compound, symmetry, case, theory, remark, result
ordered Ge0.5Si0.5O2, Pmmm, "Cl-for-O substitution (Cl_O) (next to 3 Ge), 1 out of 32", r²SCAN+rVV10, -, calculated widest band gap in the vicinity of the Fermi level 3.238 eV; calculated energy gap between occupied and unoccupied states 0.000 eV
Y2PtZn5, P21/m, "Ni-for-Zn substitution (Ni_Zn) (9-fold site), 1 out of 20", DFT-PBEsol, -, substitution energy 0.1 eV
Ti3W4 (0001), R-3m, film thickness 12.7 Å, DFT-PBEsol, -, average DOS within approximately ±0.2 eV of the Fermi level 0.964 states/eV per atom
Zr2Ti2VN5, I4mm, -, PET-OMat-S (machine-learned potential), -, elastic constant C44 104.2 GPa; Poisson's ratio (Voigt–Reuss–Hill average) 0.270; aggregate compressional wave velocity VP 8.232 km s⁻¹; polycrystalline shear wave velocity 4.619 km s⁻¹; elastic Debye temperature θD 695.5 K
Ag3CuAl2, P3m1, "Zn-for-Al substitution (Zn_Al) (site 2 of 2), 1 out of 8", OFR2, doubtful: it includes the strain energy of another functional's geometry, substitution energy 0.0 eV
ScIn4GaN6, Cm, "C-for-N substitution (C_N) (site 5 of 6), 1 out of 18", DFT-r2SCAN, -, calculated widest band gap in the vicinity of the Fermi level 0.817 eV; calculated energy gap between occupied and unoccupied states 0.817 eV
RuCo4Ni2 (100), I4mm, film thickness 5.0 Å, DFT-r2SCAN, "doubtful: the cells may differ in a second way, such as a distortion that only some of them made, so their differences needn't come from the stated change", electron work function 4.7 eV
BaMgBiH (11-20), P3m1, film thickness 12.0 Å, DFT-PBEsol, -, γ_surf 0.6 J m-2
L12 TiRh3, -, "Pd-for-Rh substitution (Pd_Rh), 1 out of 24", mBEEF, doubtful: it includes the strain energy of another functional's geometry, substitution energy 0.0 eV
Sr4Ir2CoPt, Pm, -, DFT-PBEsol, -, magnetic moment 0.2 μB/atom
ordered Ga0.125Al0.875As0.5Sb0.5, R3m, -, DFT-HSE06, -, calculated widest band gap in the vicinity of the Fermi level 1.135 eV; calculated energy gap between occupied and unoccupied states 1.135 eV
Ga3N2P, Imm2, "(100) surface, 5.1 Å film", DFT-r2SCAN, -, electron affinity 4.1 eV